1. Si(100)-2×1 fully covered by H–Si–Si–NH$_{2}$ dimers with the same orientation along the row, reaction N-H* + Hf(MeCp)2Me(OMe) → N-Hf(MeCp)2(OMe)* + CH4 (Hf(MeCp)2Me(OMe) = methoxo(methyl)bis(methylcyclopentadienyl)hafnium), 1.18 nm² of surface per supercell: ωB97M-V//r2SCAN+rVV10 (remark: not checked against measurements) reaction energy (from the separated reactants to the adsorbed products) -1.76 eV, reaction energy (from the separated reactants to the separated products) -1.63 eV, desorption energy of the gaseous product 0.13 eV
2. amorphous HfO$_{2}$ with a surface F density of 6.7 nm⁻², reaction HfCl4 → HfCl3* + Cl* at a full inhibitor layer of aniline (bound by aniline → aniline*; 3.3 per nm²), less one molecule per cell,, 1.19 nm² of surface per supercell: r2SCAN+rVV10 (remark: not checked against measurements; in the adsorbed product the ligand only bridges to the surface; one patch of a glass that a learned potential made; the slab has a lower form) reaction energy (from the separated reactants to the adsorbed products) -1.90 eV
3. clean W(110), reaction AlMe3 → C3H8Al* + H* (by C-H scission; AlMe3 = trimethylaluminium) at a full inhibitor layer of butanethiol (bound by BuSH → C4H9S* + ½ H2; 6.1 per nm²), less one molecule per cell,, 1.48 nm² of surface per supercell: r2SCAN+rVV10 (remark: not checked against measurements; other bonds change too; the inhibitors move aside, over an unknown barrier; the reference layer relaxed to a lower form) reaction energy (from the separated reactants to the adsorbed products) -1.67 eV
4. 2×1-reconstructed Ge(100) with both atoms of each dimer terminated by one H apiece, reaction Ru(EtCp)2 → Ru(EtCp)* + EtCp* (with further changes of bonds; Ru(EtCp)2 = bis(ethylcyclopentadienyl)ruthenium), 1.28 nm² of surface per supercell: optB88-vdW//r2SCAN+rVV10 (remark: not checked against measurements; other bonds change too) reaction energy (from the separated reactants to the adsorbed products, with the surface annealed) 0.01 eV
5. amorphous Ta2O5 with 4.7 OH per nm², carrying the product of O-H* + Ru(acac)2(CO)2 → O-Ru(acac)(CO)2* + Hacac, reaction Ru(acac)(CO)2* + H2 → RuH(CO)2* + Hacac, 1.27 nm² of surface per supercell: optB88-vdW//r2SCAN+rVV10 (remark: not checked against measurements; one patch of a glass that a learned potential made; the precursor's own reaction is doubtful; the reference surface relaxed to a lower form; the slab has a lower form) reaction energy (from the separated reactants to the adsorbed products) 0.39 eV, reaction energy (from the separated reactants to the separated products) 1.17 eV, desorption energy of the gaseous product 0.78 eV
6. a-SiO$_{2}$ with an OH site density of 4.1 sites/nm², reaction [C2H3O2]* + Mo(MeCp)(CO)2(NO) → [C2H3O2]Mo(MeCp)(CO)(NO)* + CO (Mo(MeCp)(CO)2(NO) = dicarbonyl(methylcyclopentadienyl)(nitrosyl)molybdenum) at a full inhibitor layer of acetic acid (bound by AcOH + OH* → C2H3O2* + H2O; 3.4 per nm²), less one molecule per cell,, 1.45 nm² of surface per supercell: HSE06-D3(BJ)//r2SCAN+rVV10 (remark: not checked against measurements; one patch of a glass that a learned potential made; the slab has a lower form) reaction energy (from the separated reactants to the adsorbed products) 0.75 eV
7. bare Cu(111), reaction C2H5S* → C2H5* + S* at a full inhibitor layer of diethyl disulfide (bound by Et2S2 → 2 C2H5S*; 2.7 per nm²), 1.48 nm² cell: r2SCAN+rVV10 (remark: this method missed its lab check on layers' densities and losses; the products may lie far above their lowest places) reaction energy (to the adsorbed products) 0.26 eV
8. clean Mo(110), reaction [C6H13S]* + MoO2Cl2 → Cl* + [C6H13S]MoO2Cl* at a full inhibitor layer of hexanethiol (bound by HexSH → C6H13S* + ½ H2; 5.9 per nm²), 1.54 nm² of surface per supercell: rev-vdW-DF2//r2SCAN+rVV10 (remark: not checked against measurements; other bonds change too) reaction energy (from the separated reactants to the adsorbed products) -2.40 eV, reaction energy (from the separated reactants to the separated products) 0.96 eV
9. amorphous Al2O3 with 7.2 OH per nm², reaction [C2H3O2]* + MoO2(acac)2 → acac* + [C2H3O2]MoO2(acac)* (MoO2(acac)2 = bis(acetylacetonato)dioxomolybdenum) at a full inhibitor layer of acetic acid (bound by AcOH + OH* → C2H3O2* + H2O; 5.4 per nm²), 1.11 nm² cell: ωB97M-V//r2SCAN+rVV10 (remark: not checked against measurements; one patch of a glass that a learned potential made; the reference layer relaxed to a lower form; the slab has a lower form) reaction energy (from the separated reactants to the adsorbed products) 0.20 eV
10. TiN(111), with a full layer of O in the places of the next N, and H on one O in three, carrying the product of O-H* + Ru(tmm)(CO)3 → O-Ru(CO)3(tmm·H)*, reaction Ru(CO)3(tmm·H)* + H2 → RuH(CO)3(tmm·H)* + H* (with that H on an atom that held the fragment), 0.93 nm² of surface per supercell: optB88-vdW//r2SCAN+rVV10 (remark: not checked against measurements; a product has no bond to the surface, and might desorb; other bonds change too; the precursor's own reaction is doubtful; the reference surface relaxed to a lower form) reaction energy (from the separated reactants to the adsorbed products) -0.22 eV
11. O-precovered Ru(0001) (θ = 0.25 ML, hcp hollows, 2×2 structure), reaction Hf(MeCp)2Me(OMe) → Hf(MeCp)2(OMe)* + Me* (Hf(MeCp)2Me(OMe) = methoxo(methyl)bis(methylcyclopentadienyl)hafnium), 1.01 nm² of surface per supercell: optB88-vdW//r2SCAN+rVV10 (remark: not checked against measurements) reaction energy (from the separated reactants to the adsorbed products, with the surface annealed) -2.57 eV
12. NiAl(110) (clean surface), reaction [C4H9S]* + Hf(NMe2)4 → NMe2* + [C4H9S]Hf(NMe2)3 (Hf(NMe2)4 = tetrakis(dimethylamido)hafnium) at a full inhibitor layer of butanethiol (bound by BuSH → C4H9S* + ½ H2; 6.5 per nm²), 0.92 nm² of surface per supercell: rev-vdW-DF2//r2SCAN+rVV10 (remark: not checked against measurements; a surface atom is drawn up, over an unknown barrier) reaction energy (from the separated reactants to the adsorbed products) 1.38 eV